According to MS1, K2AgAuZrS4 (space group C222) (remark: doubtful: it includes the strain energy of another functional's geometry) has a mixing energy relative to K2Ag2ZrS4 and K2Au2ZrS4 in the C222 structure of 1.100 meV per atom.